Hf5C4P (space group Immm) / HISS / computed band gap: 0.00 eV